Simulation summary

wurtzite Al0.67Sc0.33N(0001) capacitor with short-circuited W(110) electrodes, 8 cation planes thick, ordered alloy with zigzag chains of the rarer cation, bcc W strained to fit the film, abrupt single-domain model, with 1/3 N added for each outermost cation at its top interface, polarized away from the top interface, at the interface that the polarization points away from by r²SCAN+rVV10 (remark: not checked against measurements) -> areal number density of film N to electrode W contacts 32.6 per nm², minimum N(film)–W(electrode) interatomic distance d_min 1.95 Å, mean contact distance d(N_film–W_electrode) 2.17 Å, areal number density of film Al to electrode W contacts 14.5 per nm², minimum Al(film)–W(electrode) interatomic distance d_min 2.69 Å, mean contact distance d(Al_film–W_electrode) 3.08 Å